First-principles data

Ba4Te3 (I-43d) was studied in r²SCAN+rVV10, where its elongation of the Wulff shape equals 1, its flatness of the minimum-surface-energy crystal shape equals 1, its ⟨γ⟩_Wulff equals 0.49 J m-2, its energy of formation of a 5 nm nanocrystal equals -1.581 eV/atom and its sphericity (Wulff construction) equals 0.98.
Ca2 Sb1 (No. 139) was studied in r²SCAN+rVV10, where its elongation of the Wulff shape equals 1, its flatness of the minimum-surface-energy crystal shape equals 1.05, its Wulff area fraction of the main facet family equals 29 %, its ⟨γ⟩_Wulff equals 0.72 J m-2, its energy of formation of a 5 nm nanocrystal equals -0.885 eV/atom and its sphericity (Wulff construction) equals 0.93.
F4 K1 La1 (No. 62) was studied in r²SCAN, where its elongation of the Wulff shape equals 1, its flatness of the minimum-surface-energy crystal shape equals 1.23, its Wulff area fraction of the main facet family equals 27 %, its ⟨γ⟩_Wulff equals 0.50 J m-2, its energy of formation of a 5 nm nanocrystal equals -3.961 eV/atom and its sphericity (Wulff construction) equals 0.93.
Within r²SCAN+rVV10, rhombohedral GeSe is found to have an elongation of the Wulff shape of 1.
Ge2 Sc1 (No. 63) was studied in r²SCAN+rVV10 (remark: with most of the surface rearranged), where its elongation of the Wulff shape equals 1.09, its flatness of the minimum-surface-energy crystal shape equals 1.01, its Wulff area fraction of the main facet family equals 43 %, its ⟨γ⟩_Wulff equals 1.26 J m-2, its energy of formation of a 5 nm nanocrystal equals -0.430 eV/atom and its sphericity (Wulff construction) equals 0.95.
2H-MoS$_{2}$ (No. 194) was studied in r²SCAN+rVV10, where its elongation of the Wulff shape equals 1, its flatness of the minimum-surface-energy crystal shape equals 7.86, its Wulff area fraction of the main facet family equals 71 %, its ⟨γ⟩_Wulff equals 0.48 J m-2, its energy of formation of a 5 nm nanocrystal equals -0.864 eV/atom and its sphericity (Wulff construction) equals 0.51.
Within r²SCAN, MnUO4 (Pbcn) is found to have an elongation of the Wulff shape of 1.14, a flatness of the minimum-surface-energy crystal shape of 1.08, a Wulff area fraction of the main facet family of 55 %, a ⟨γ⟩_Wulff of 0.99 J m-2, an energy of formation of a 5 nm nanocrystal of -2.824 eV/atom and a sphericity (Wulff construction) of 0.93.
Within r²SCAN+rVV10, Ge5Se6 (C2/m) is found to have an elongation of the Wulff shape of 1.01, a flatness of the minimum-surface-energy crystal shape of 1.05, a Wulff area fraction of the main facet family of 15 %, a ⟨γ⟩_Wulff of 0.32 J m-2, an energy of formation of a 5 nm nanocrystal of -0.114 eV/atom and a sphericity (Wulff construction) of 0.95.
ordered Mg$_{0.25}$Zn$_{0.75}$Se (No. 121) was studied in r²SCAN+rVV10, where its elongation of the Wulff shape equals 1, its flatness of the minimum-surface-energy crystal shape equals 1.02, its Wulff area fraction of the main facet family equals 66 %, its ⟨γ⟩_Wulff equals 0.57 J m-2, its energy of formation of a 5 nm nanocrystal equals -0.863 eV/atom and its sphericity (Wulff construction) equals 0.91.
Within r²SCAN+rVV10, As4 Ca1 Ge1 Na1 Sn3 (No. 6) is found to have an elongation of the Wulff shape of 1.02, a flatness of the minimum-surface-energy crystal shape of 1.26, a Wulff area fraction of the main facet family of 43 %, a ⟨γ⟩_Wulff of 0.58 J m-2, an energy of formation of a 5 nm nanocrystal of -0.329 eV/atom and a sphericity (Wulff construction) of 0.87.
Within r²SCAN, Ag1 Mn4 Se8 Zn1 (No. 216) is found to have an elongation of the Wulff shape of 1, a flatness of the minimum-surface-energy crystal shape of 1, a ⟨γ⟩_Wulff of 0.44 J m-2, an energy of formation of a 5 nm nanocrystal of -0.608 eV/atom and a sphericity (Wulff construction) of 0.95.
Within r²SCAN, Ta2SbO6F3 (P-3c1) is found to have an elongation of the Wulff shape of 1, a flatness of the minimum-surface-energy crystal shape of 1.56, a Wulff area fraction of the main facet family of 35 %, a ⟨γ⟩_Wulff of 0.98 J m-2, an energy of formation of a 5 nm nanocrystal of -2.674 eV/atom and a sphericity (Wulff construction) of 0.90.